| Compound | Space group | Method | Result |
|---|---|---|---|
| NpNiSi3 | I4mm | r²SCAN | states at the Fermi level per eV per atom of its element (Np 6d) 0.24; states at the Fermi level per eV per atom of its element (Np 5f) 0.56; states at the Fermi level per eV per atom of its element (Ni 3d) 0.14; states at the Fermi level per eV per atom of its element (Si 3p) 0.13 |
| Ce8MnS17 | C2/m | r²SCAN | states at the Fermi level per eV per atom of its element (Ce 5d) 0.026; states at the Fermi level per eV per atom of its element (Ce 4f) 1.40; states at the Fermi level per eV per atom of its element (Mn 3d) 0.36; states at the Fermi level per eV per atom of its element (S 3p) 0.038 |
| LaCoGe3 | Cmmm, orthorhombic | r²SCAN | states at the Fermi level per eV per atom of its element (La 5d) 0.48; states at the Fermi level per eV per atom of its element (La 4f) 0.065; states at the Fermi level per eV per atom of its element (Co 3d) 1.01; states at the Fermi level per eV per atom of its element (Ge 4s) 0.022; states at the Fermi level per eV per atom of its element (Ge 4p) 0.22 |
| CaRh2IrGa4 | R-3m, rhombohedral | r²SCAN | states at the Fermi level per eV per atom of its element (Ca 3d) 0.57; states at the Fermi level per eV per atom of its element (Rh 4d) 0.58; states at the Fermi level per eV per atom of its element (Ir 5d) 0.30; states at the Fermi level per eV per atom of its element (Ga 4s) 0.041; states at the Fermi level per eV per atom of its element (Ga 4p) 0.24 |
| La3RhC4 | C2/m, monoclinic | r²SCAN | states at the Fermi level per eV per atom of its element (La 5d) 0.35; states at the Fermi level per eV per atom of its element (La 4f) 0.053; states at the Fermi level per eV per atom of its element (Rh 4d) 0.10; states at the Fermi level per eV per atom of its element (C 2p) 0.085 |
| TaMo5 | C2/m, monoclinic | r²SCAN | states at the Fermi level per eV per atom of its element (Ta 5d) 0.35; states at the Fermi level per eV per atom of its element (Mo 4d) 0.41 |
| BaCaAu4In2 | R-3m, rhombohedral | r²SCAN | states at the Fermi level per eV per atom of its element (Ba 5d) 0.57; states at the Fermi level per eV per atom of its element (Ca 3d) 0.30; states at the Fermi level per eV per atom of its element (Au 5d) 0.076; states at the Fermi level per eV per atom of its element (In 5s) 0.071; states at the Fermi level per eV per atom of its element (In 5p) 0.87 |
| MgAuIn | P-62m, hexagonal | r²SCAN | states at the Fermi level per eV per atom of its element (Au 5d) 0.077; states at the Fermi level per eV per atom of its element (In 5s) 0.15; states at the Fermi level per eV per atom of its element (In 5p) 0.53 |
| Sc2Zr | C2/c | r²SCAN | states at the Fermi level per eV per atom of its element (Sc 3d) 0.91; states at the Fermi level per eV per atom of its element (Zr 4d) 1.01 |
| Sc4GaN3 | P6_3/mmc, hexagonal | r²SCAN | states at the Fermi level per eV per atom of its element (Sc 3d) 0.34; states at the Fermi level per eV per atom of its element (Ga 4s) 0.037; states at the Fermi level per eV per atom of its element (Ga 4p) 0.30; states at the Fermi level per eV per atom of its element (N 2p) 0.020 |
| Na3Pu3SnS8 | R-3m, rhombohedral | r²SCAN | states at the Fermi level per eV per atom of its element (Pu 6d) 0.040; states at the Fermi level per eV per atom of its element (Pu 5f) 1.27; states at the Fermi level per eV per atom of its element (Sn 5s) 0.086; states at the Fermi level per eV per atom of its element (Sn 5p) 0.004; states at the Fermi level per eV per atom of its element (S 3p) 0.022 |
| LaCu6Ga4 | P-6m2, hexagonal | r²SCAN | states at the Fermi level per eV per atom of its element (La 5d) 0.88; states at the Fermi level per eV per atom of its element (La 4f) 0.070; states at the Fermi level per eV per atom of its element (Cu 3d) 0.11; states at the Fermi level per eV per atom of its element (Ga 4s) 0.041; states at the Fermi level per eV per atom of its element (Ga 4p) 0.39 |
| Ca2EuCu2O4Cl2 | I4/mmm, tetragonal | r²SCAN+U | states at the Fermi level per eV per atom of its element (Ca 3d) 0.017; states at the Fermi level per eV per atom of its element (Eu 5d) 0.004; states at the Fermi level per eV per atom of its element (Eu 4f) 4.63; states at the Fermi level per eV per atom of its element (Cu 3d) 0.27; states at the Fermi level per eV per atom of its element (O 2p) 0.14; states at the Fermi level per eV per atom of its element (Cl 3p) 0.004 |
| Ba2SrZn2 | P4/mbm, tetragonal | r²SCAN | states at the Fermi level per eV per atom of its element (Ba 5d) 0.90; states at the Fermi level per eV per atom of its element (Sr 4d) 0.54; states at the Fermi level per eV per atom of its element (Zn 3d) 0.003 |
| CuAsBr | R-3m, rhombohedral | r²SCAN+rVV10 | states at the Fermi level per eV per atom of its element (Cu 3d) 0.032; states at the Fermi level per eV per atom of its element (As 4s) 0.007; states at the Fermi level per eV per atom of its element (As 4p) 0.030; states at the Fermi level per eV per atom of its element (Br 4p) 0.028 |
| SrLaPd | Cmcm, orthorhombic | r²SCAN+rVV10 | states at the Fermi level per eV per atom of its element (Sr 4d) 0.74; states at the Fermi level per eV per atom of its element (La 5d) 1.23; states at the Fermi level per eV per atom of its element (La 4f) 0.11; states at the Fermi level per eV per atom of its element (Pd 4d) 0.087 |
| BaSrAg | Pbca, orthorhombic | r²SCAN | states at the Fermi level per eV per atom of its element (Ba 5d) 1.09; states at the Fermi level per eV per atom of its element (Sr 4d) 0.76; states at the Fermi level per eV per atom of its element (Ag 4d) 0.024 |
| TaFeSi | P21/m | r²SCAN | states at the Fermi level per eV per atom of its element (Ta 5d) 0.57; states at the Fermi level per eV per atom of its element (Fe 3d) 0.77; states at the Fermi level per eV per atom of its element (Si 3p) 0.11 |
| ZrMnGa | Amm2, orthorhombic | r²SCAN | states at the Fermi level per eV per atom of its element (Zr 4d) 0.95; states at the Fermi level per eV per atom of its element (Mn 3d) 0.59; states at the Fermi level per eV per atom of its element (Ga 4s) 0.028; states at the Fermi level per eV per atom of its element (Ga 4p) 0.20 |
| Ni4ZnIn | C2/m, monoclinic | r²SCAN | states at the Fermi level per eV per atom of its element (Ni 3d) 0.82; states at the Fermi level per eV per atom of its element (Zn 3d) 0.015; states at the Fermi level per eV per atom of its element (In 5s) 0.079; states at the Fermi level per eV per atom of its element (In 5p) 0.24 |
| K2MnI2Br4 | C2/m, monoclinic | r²SCAN+U+rVV10 | states at the Fermi level per eV per atom of its element (Mn 3d) 0.030; states at the Fermi level per eV per atom of its element (I 5p) 0.21; states at the Fermi level per eV per atom of its element (Br 4p) 0.062 |
| VMo2Cr6 | C2/m, monoclinic | r²SCAN | states at the Fermi level per eV per atom of its element (V 3d) 0.50; states at the Fermi level per eV per atom of its element (Mo 4d) 0.27; states at the Fermi level per eV per atom of its element (Cr 3d) 0.21 |
| VCo5Ni6 | Immm | r²SCAN | states at the Fermi level per eV per atom of its element (V 3d) 0.98; states at the Fermi level per eV per atom of its element (Co 3d) 0.74; states at the Fermi level per eV per atom of its element (Ni 3d) 0.44 |
| HfTaB4 | P6/mmm, hexagonal | r²SCAN | states at the Fermi level per eV per atom of its element (Hf 5d) 0.32; states at the Fermi level per eV per atom of its element (Ta 5d) 0.53; states at the Fermi level per eV per atom of its element (B 2p) 0.084 |